Computed values

With G0W0@ωB97X-D3(BJ)//ωB97X-D3(BJ), we obtain for gaseous CHFCl (name: chlorofluoromethyl radical) (remark: not checked against measurements) a binding energy of occupied level 7, counted from the highest, with levels of like energy grouped of 17.6 eV, a binding energy of occupied level 8, counted from the highest, with levels of like energy grouped of 17.7 eV, a binding energy of occupied level 9, counted from the highest, with levels of like energy grouped of 18.8 eV, a binding energy of occupied level 10, counted from the highest, with levels of like energy grouped of 21.9 eV, a binding energy of occupied level 11, counted from the highest, with levels of like energy grouped of 22.5 eV and a binding energy of occupied level 12, counted from the highest, with levels of like energy grouped of 27.3 eV.
With G0W0@ωB97X-D3(BJ)//ωB97X-D3(BJ), we obtain for gaseous GeH3(NHtBu) (name: (tert-butylamino)germane) a binding energy of occupied level 1, counted from the highest, with levels of like energy grouped of 8.9 eV, a binding energy of occupied level 2, counted from the highest, with levels of like energy grouped of 11.5 eV, a binding energy of occupied level 3, counted from the highest, with levels of like energy grouped of 11.9 eV, a binding energy of occupied level 4, counted from the highest, with levels of like energy grouped of 12.1 eV, a binding energy of occupied level 5, counted from the highest, with levels of like energy grouped of 12.3 eV and a binding energy of occupied level 6, counted from the highest, with levels of like energy grouped of 12.7 eV.
Calculations on the point defect C_i in zirconium disilicide (space group Cmcm, orthorhombic) (most stable site, C next to 3 Si and 2 Zr, C taken from diamond) with r2SCAN (remark: not checked against measurements) yield a solution energy without ZPE correction of 2.67 eV.
With DD-PBE0 on HSE06 geometries, we obtain for the (C_N–v_B) defect complex in h-boron nitride (at the measured lattice, charge -1, spin 1/2, about C1 symmetry, nucleus: B with 3 N at 1.46 to 1.59 Å, 3.06 Å from the atom with the most spin) (remark: a lower, rearranged state exists) an a_iso(¹¹B) of -1.51 MHz, an A_dip(¹¹B) (A∥ = A_iso + 2A_dip) of -0.85 MHz, a CQ(¹¹B) of 3.23 MHz and an atomic spin population (Voronoi partitioning) of 0.018 electrons.
With RPBE on r2SCAN geometries, we obtain for the recoil ejection of HfF from the surface of clean amorphous HfO2 after addition of HF at 0.8 nm⁻² (kick along the outward normal to the group HfF as a whole, which has 5 Hf-O bonds to the surface and whose Hf lies 2.00 Å below the highest atom, 1.19 nm² cell at 0 K) (remark: not checked against measurements; a learned potential made the glass) a single-point removal energy of neutral HfF with no geometry optimization of 17.01 eV.
With RPBE//rev-vdW-DF2, we obtain for Al(CH3CH(CH2)CH3)F2 adsorbed on Al/Ru-terminated RuAl(110) (remark: the same calculation in rev-vdW-DF2 missed its lab check) an adsorption energy, with more negative values meaning stronger binding of -0.63 eV and a formation energy taking Al(s), CH4(g), HF(g) and H2(g) as the reference states of -0.03 eV.
With LAK on r2SCAN geometries, we obtain for a Ga atom (bonded to 5 O; 3.91 Å from the defect) at interstitial H (charge -1; as H on metal; nearest metals Zn at 1.6 Å, Ga at 1.7 Å, Ga at 3.2 Å, Ga at 3.5 Å and Zn at 3.6 Å) in a-In–Ga–Zn–O with cation ratio In:Ga:Zn = 2:3:1 (remark: such values missed their lab check; a learned potential made the glass; usually not the lowest form at this charge; the sign means little, as η is near 1) a C_Q(⁷¹Ga) of -17.4 MHz.
Calculations on an O atom (neighbours Ga at 1.89 Å (which has 4 O), Zn at 2.00 Å (2 O), Zn at 2.13 Å (4 O), In at 2.21 Å (5 O); 2.5 Å from the defect) at an O vacancy (charge 0; the missing O was bonded to 2 In and 1 Zn; nearest metals Zn at 1.6 Å, In at 1.9 Å, In at 2.5 Å, Ga at 3.0 Å and Ga at 3.5 Å) in low-density a-InGaZnO4 model with ρ = 4.75 g·cm⁻³ with r2SCAN with a full core hole (remark: such values missed their lab check; a learned potential made the glass) yield a change in oxygen K-edge X-ray absorption onset energy from that of the same atom without the defect of -0.49 eV and an E_centroid(with defect) − E_centroid(without defect) for the same atom's O K-edge absorption of -0.04 eV.
Calculations on the (C_O–W_Hf) defect complex in hafnium zirconate (space group Pc, monoclinic) (polar orthorhombic phase, Hf and Zr in alternate (001) planes, charge -1, spin 1/2, on the O site with 1 Hf and 2 Zr at a mean 2.11 Å, about C1 symmetry, nucleus: Hf with 7 O at 2.03 to 2.28 Å, 3.75 Å from the atom with the most spin) with r2SCAN on HSE06 geometries (remark: hardly checked against measurements for such a metal; the isotropic part lacks core polarization) yield an isotropic hyperfine coupling constant of ¹⁷⁷Hf of 2.07 MHz and a ¹⁷⁷Hf anisotropic hyperfine parameter b (A∥ = a + 2b) of 0.35 MHz.
With HSE06-D3(BJ)//r2SCAN+rVV10, we obtain for the etch step *NH2 + *NH → *N + NH3(g) (NH3 forming from NH2 and a neighbouring NH; once the site has reacted with 3 HBr) on clean (0001) face of beta-Si3N4 (1.50 nm² cell) (remark: not checked against measurements; the surface is metastable, as it has a lower form) an energy required to desorb the volatile reaction product of 2.19 eV.
With optB88-vdW//rev-vdW-DF2, we obtain for the reaction Pt(CH3)2(CO)2* → Pt(CH3)(CO)2* + CH3* on Si-terminated PtSi(011) (axes b < a < c) precovered with 17.7 Pt per nm² (1.58 nm² cell) (remark: the same calculation in rev-vdW-DF2 missed its lab check on clean surfaces' barriers) an apparent activation energy relative to the gas-phase reactant of -1.99 eV.
With r2SCAN, we obtain for C interstitial near the Si4O5N2–Si(001) interface (0.7 Å into the Si from interface 2, bonded to 1 H + 3 Si at charge +2, bonded to 3 Si at charge -2) (remark: one site in one model; the defect moves or rebonds away from this site; the same calculation in HSE06 missed its lab check) a disproportionation energy U_eff for 2 D^q → D^(q+1) + D^(q−1), q = +1 of 1.22 eV.
With r2SCAN+rVV10//rev-vdW-DF2, we obtain for SiClI2 adsorbed on Ni/Si-terminated NiSi(010) (axes b < a < c) (remark: the same calculation in rev-vdW-DF2 missed its lab check) a formation energy relative to HCl(g), SiH4(g), HI(g) and H2(g) of -3.95 eV.
Calculations on an H atom (neighbours In at 1.85 Å (which has 4 O), In at 2.27 Å (5 O), In at 2.28 Å (5 O); nearest O at 2.65 and 2.78 Å) at an O vacancy holding one H (charge +1; as H on metal; the missing O was bonded to 4 In; nearest metals In at 1.9 Å, In at 2.3 Å, In at 2.6 Å, In at 2.8 Å and In at 3.3 Å) in amorphous In-Ga oxide (In:Ga = 3:1) with r2SCAN (remark: such values missed their lab check, which had only other elements; a learned potential made the glass) yield a quadrupolar coupling C_Q(²H) of 0.034 MHz and a quadrupolar asymmetry of 0.32.
Calculations on the point defect Pd_i in calcium difluoride (space group Fm-3m, cubic) with HSE06 (remark: a lower state may be missing; less sure for a partly filled d or f shell; the carriers may be the host's own; a charge may not be stable; the host's gap may be too narrow; this method missed its lab check) yield a charge-state transition level (2+/3+) referenced to the VBM of 0.79 eV and a charge-state transition level (2+/3+) under the CBM of 8.66 eV.
With DD-PBE0 on HSE06 geometries, we obtain for the point defect Hf_Ga in gallium monophosphide (charge -1, spin 1, about C3v symmetry, nucleus: Ga with 4 P at 2.34 to 2.37 Å, 3.91 Å from the atom with the most spin, mean of 3 alike) an atomic spin population (Voronoi partitioning) of 0.023 electrons.